{"compound": "clean (111) surface of iridium", "system": "surface Ir atom (bonded to 9 Ir, and to O of the adsorbate; level with the adsorbate-free surface's top heavy atom) beside reacted WOCl4 (split into Cl3OW (on Ir) and Cl (on Ir)), coverage 0.98 per nm²", "method": "PBEsol ΔSCF on r2SCAN+rVV10 geometries", "remark": "its lab check passed, but had no case like this; other products may be lower", "Ir 4f7/2 BE (vs. EF, one-point calibration to experiment) [eV]": 60.72, "XPS chemical shift of Ir 4f7/2 from the substrate component [eV]": -0.09}
{"compound": "free-standing (001) slab of monoclinic (P21/c) Hf₀.₅Zr₀.₅O₂ with 6 cation layers", "system": "Hf and Zr in alternate planes, with 3 H2O taken up on each face per 27 Å² cell", "method": "one-shot HSE06 on r2SCAN+rVV10 orbitals and geometries", "remark": "not checked against measurements; some molecules are loosely bound and turn easily; sensitive to the arrangement of H; the k-mesh can miss a band edge", "depth of the valence band maximum below the higher of the two surface vacuum levels [eV]": 6.71, "lower of the two faces' vacuum levels minus the valence band edge energy [eV]": 6.47, "electron affinity (E_vac − EC), higher-E_vac face [eV]": 1.13, "depth of the conduction band minimum below the lower of the two surface vacuum levels [eV]": 0.89, "calculated energy band gap (counting any surface states) [eV]": 5.58}